First-principles data

With r2SCAN with semicore states, we obtain for the 24 Zn atoms in amorphous InGaZnO4 of low density (5.24 g/cm³) (defect-free, quenched sample 1) (remark: such values missed their lab check; a learned potential made the glass) a site-averaged absolute value of C_Q for ⁶⁷Zn (all Zn sites) of 27.0 MHz, a site-averaged magnitude of the ⁶⁷Zn NMR quadrupolar coupling C_Q (3 sites with 3 O in the first coordination shell) of 51.5 MHz and a site-averaged magnitude of the ⁶⁷Zn NMR quadrupolar coupling C_Q (19 sites with 4 O in the first coordination shell) of 23.9 MHz.

With transition-state theory on optB88-vdW//r2SCAN+rVV10, we obtain for the reaction Mo(CO)6 → Mo(CO)6* (between the inhibitors) at a full inhibitor layer of (dimethylamino)trimethylsilane (bound by SiMe3(NMe2) → SiC5H14N* + ½ H2; 2.0 per nm²) on clean molybdenum (110) surface (at a gas pressure of 10 Pa, in a 1.54 nm² simulation cell) (remark: not checked against measurements; from a constrained structure, not a true saddle; its electronic state is in doubt; other bonds change too; the inhibitors move aside, over an unknown barrier; the top may be a constrained point on the way into the layer; with estimated vibrations) a log10 of the net rate per site in s⁻¹ at 150 °C, for this reaction in the absence of competing ones of -6.4, a log10 of the net rate per site in s⁻¹ at 250 °C, for this reaction in the absence of competing ones of -5.5 and a log10 of the net rate per site in s⁻¹ at 350 °C, for this reaction in the absence of competing ones of -4.9.

With r2SCAN meta-GGA, we obtain for a-InGaZnO (In:Ga:Zn = 2:2:1) with one O atom replaced by N (oxygen position formerly bound to one zinc atom at 2.13 Å and three indium atoms at 2.12, 2.19 and 2.25 Å) (remark: a learned potential made the glass; not checked against measurements, and a related check on crystals missed; a single hole may be bound too weakly; one site in one model) a (0/+) level's depth below the conduction band minimum of 0.47 eV, a (-/0) level's depth below the conduction band minimum of 0.85 eV, a (0/+) level relative to the valence band maximum of 0.80 eV and a (-/0) level relative to the valence band maximum of 0.43 eV.

Calculations on LaCp3 adsorbed on bare Cu(111) (associative (non-dissociative) adsorption at 1.14 nm⁻²) with vdW-DF2 (remark: the same calculation in r2SCAN+rVV10 missed its lab check; at best metastable, as a reacted form is lower in r2SCAN+rVV10) yield an adsorption energy E$_{ads}$ (negative = exothermic) of -0.77 eV.

With DFT (PBEsol), we obtain for La/Mo-substituted TiO$_2$ with the α-PbO$_2$ crystal structure (2 Ti-site La and 1 Ti-site Mo per 8 f.u.) (fully optimized lattice, most stable atomic arrangement found) (remark: the same calculation in r2SCAN+rVV10 missed its lab check; the rutile cell is partly reconstructed; the α-PbO2-type cell is partly reconstructed; these methods wrongly put other TiO2 phases below rutile; the α-PbO2-type cell's phonons weren't tested) a total energy with respect to the rutile phase of -208.3 meV per formula unit.

Calculations on In(CH$_3$)$_3$ + Al(CH$_3$)$_2$Cl → In(CH$_3$)$_2$Cl + Al(CH$_3$)$_3$ (gas-phase ligand exchange) with ωB97X-D3(BJ) yield a Δ$_r$S(298 K, 1 bar) of -12.5 J/(mol K) and a ΔZPE_rxn of 0.4 kJ/mol.

Calculations on the gas-phase reaction WCl5 + Si(OCH3)(OSiH3)3 → W(OSi(OSiH3)3)Cl4 + CH3Cl (second reactant: a molecular model of a methoxy group; surface modeled: silica) with r2SCAN-D4//ωB97X-D3(BJ) (remark: not checked against measurements; strong spin-orbit coupling is left out) yield a transition-state enthalpy at 298 K (relative to the separated reactants, doublet path, step 2 of 2) of 10.0 kJ/mol.

With optB86b-vdW on r2SCAN geometries, we obtain for Co migration by the vacancy mechanism in MoP (space group P-6m2) (on Mo's site, paired with a vacancy of Mo) (remark: not checked against measurements; activation energies built on it missed their lab check) an in-plane migration barrier, (001) plane of 3.73 eV, an upper bound on the migration barrier for three-dimensional diffusion of 4.54 eV and an energy of the highest solute–vacancy exchange transition state above the lowest-energy solute–vacancy pair of 1.18 eV.

With r2SCAN meta-GGA, we obtain for Ru on Hf's site in monoclinic HfO2 (space group P21/c) (net spin 3 μB at charge +1 and 2 μB at charge 0) (remark: the host also self-traps holes; such energies were too low in their lab check) a photon energy of vertical emission on hole capture at charge 0, if radiative of 0.67 eV and a vertical optical ionization energy, hole to the valence band, initial charge state +1 of 2.10 eV.

With r2SCAN+rVV10, we obtain for the reaction [C2H3O2]* + MoCp2H2 → H* + [C2H3O2]MoH(C5H5)2* (MoCp2H2 = bis(cyclopentadienyl)dihydridomolybdenum) at a full inhibitor layer of acetic acid (bound by AcOH + OH* → C2H3O2* + H2O; 5.4 per nm²) on amorphous Al$_2$O$_3$ with 7.2 OH per 100 Å² of surface (1.11 nm² supercell) (remark: not checked against measurements; a higher saddle may lie on the way; an unconfirmed saddle; one patch of a glass that a learned potential made; other bonds change too; the reference layer relaxed to a lower form; the slab has a lower form) a ΔE‡ relative to the separated reactants of 2.82 eV and an E$_{TS}$ − E$_{IS}$, with the adsorbed state as initial state (IS) of 3.46 eV.

Calculations on an orthorhombic (Pca2_1) Hf$_{0.5}$Zr$_{0.5}$O$_2$(001) ferroelectric capacitor with Mo(110) electrodes at zero bias (4 cation planes thick, ordered alloy, bcc Mo strained to fit the film, abrupt single-domain model, polarization counted from cubic fluorite, planes counted from the interface that the polarization points away from) with r2SCAN+rVV10 (remark: not checked against measurements) yield a cation ⟨q$_{Bader}$⟩ in cation layer 1 of 2.44 e, a cation ⟨q$_{Bader}$⟩ in cation layer 2 of 2.67 e, a cation ⟨q$_{Bader}$⟩ in cation layer 3 of 2.66 e and a cation ⟨q$_{Bader}$⟩ in cation layer 4 of 2.27 e.

Calculations on wurtzite ZnO with Ti on 4.17% of the cation sites and compensating vacancies on 4.17% of the cation sites (stress-free, one quasi-random Zn44Ti2O48 cell) with r2SCAN+rVV10 yield a cell volume per cation of 23.44 Å3, a ratio of lattice constants c/a of 1.604 and an internal parameter u averaged over the cell of 0.3819.

Calculations on the reaction [CH3S]* + Ru(tmm)(CO)3 → [CH3S]Ru(tmm)(CO)2* + CO (Ru(tmm)(CO)3 = tricarbonyl(trimethylenemethane)ruthenium) at a full inhibitor layer of methanethiol (bound by MeSH → CH3S* + ½ H2; 6.3 per nm²) on clean ruthenium (0001) surface (1.57 nm² supercell) with r2SCAN+rVV10 (remark: an unconfirmed saddle) yield a reacting Ru–S bond distance at the saddle point of 3.33 Å and a reacting Ru–C bond distance at the saddle point of 2.90 Å.

Calculations on a 4-atom Ta cluster on monolayer 1T-HfS2 (unreacted with the surface) with rev-vdW-DF2 (remark: the same calculation in r2SCAN+rVV10 missed its lab check; rests on an intact structure that is metastable against reacting with the surface; the flat form isn't level) yield an energy of the heaped or upright form less the flat-lying form of -0.53 eV.

With RPBE//r2SCAN+rVV10, we obtain for the reaction HCl(g) → Cl(surface) + 1/2 H2(g) on bare Al(111) following chlorine adsorption, 4.8 × 10¹⁴ cm⁻² Cl added (0.83 nm² surface cell) (remark: r2SCAN+rVV10 missed its lab check; a rebuilt layer, which a real surface needn't reach) a mean reaction energy between zero coverage and this coverage of -0.99 eV.

Calculations on the gas-phase ion-pair formation e⁻ + MoCl(CO)3 → Mo(CO)3⁺ + Cl⁻ + e⁻ with r2SCAN-D4//ωB97X-D3(BJ) (remark: not checked against measurements) yield a 0 K thermochemical threshold energy of 8.30 eV.